DFT results

formula	symmetry	method	reflectance at 589 nm [%]	refractive index n (λ = 589 nm)	Im(ñ) at 589 nm	refractive index n (λ = 193 nm)	Im(ñ) at 193 nm
Sc6 Si2 Sn1 Zn6	C2/m	r²SCAN	49.46	3.102	2.780	1.264	2.280